Simulation summary

At the DFT-r2SCAN level, Np2Ni3As4 (Pm, No. 6) shows a maximum local moment m_max of 3.68 μB, a net magnetization of 0.01 T, a Fermi-level spin polarization magnitude of 15 % and an energy of the lowest non-ferromagnetic order relative to the ferromagnetic state of -21 meV per magnetic atom. At the VASP (RPBE) level, Pt(111) at −2% strain shows a normalized first moment of the d-projected DOS of -2.07 eV, a lowest energy of exchange with the subsurface layer of 0.00 eV, an OH scaling-relation residual of 0.29 eV and a η_ORR of 0.555 V. At the DFT-r2SCAN level, ordered Ga0.5Al1.5O3 (R3, No. 146) shows a theoretical density of 4.67 g/cm3, an energy above the lowest-energy combination of other phases of 10 meV atom⁻¹ and an atomization energy per atom of 6.05 eV atom⁻¹. According to DFT-r2SCAN, MgCo2SiC (Cmcm) has an E_form of -0.07 eV atom⁻¹. At the r²SCAN+rVV10 level, Na3YCl6 (C2, No. 5) shows a magnetic moment of 0.00 Bohr magnetons per atom. At the DFT-PBEsol level, La3PdAg2In3 (P-62m) shows a volume per atom of 24.3 Å^3/atom. According to DFT-r2SCAN, Zn2Sb2O7 (Fd-3m, No. 227) has a theoretical density of 6.34 g/cm3, an energy above the lowest-energy combination of other phases of 139 meV atom⁻¹ and an atomization energy per atom of 4.01 eV atom⁻¹. At the the study of a defect (r²SCAN, against HSE06's band edges) level, hydrogen at an interstitial site (H_i) in Ba2YAlPo5 (Cmc2_1, No. 36) shows a defect formation energy at mid-gap under the most favorable growth conditions of 1.54 eV.